Simulation summary

Task: estimate the TASK on r²SCAN geometries result for cubic SrTiO3 (Pm-3m) with La/(La+Sr) = 6.25% (1.0×10²¹ cm⁻³) (periodic dopants in charge state q = 0, undoped lattice parameters from r2SCAN, w/o SOC) (remark: the same calculation in HSE06 missed its lab check; forms that distort the whole host were lower).
Answer: calculated shift in bandgap energy from the undoped to the doped crystal (host-like band edges) 0.131 eV

Task: estimate the TASK on r²SCAN geometries result for ZnO (space group P63mc) with 1.39% B occupancy of the Zn sites (5.9×10²⁰ B atoms per cm³) (periodic dopants in charge state q = 0, undoped lattice parameters from r2SCAN, w/o SOC) (remark: the same calculation in HSE06 missed its lab check).
Answer: calculated shift in bandgap energy from the undoped to the doped crystal (host-like band edges) -0.038 eV